Calculated properties

According to r2SCAN+SOC, a neutral Si interstitial (Siᵢ) in Y₃NiIn₃Si₂ (P31m) (relative to the pure elements, supercell of 27 atoms) (remark: doubtful: it includes the strain energy of another functional's geometry) has a formation energy of 2.56 eV.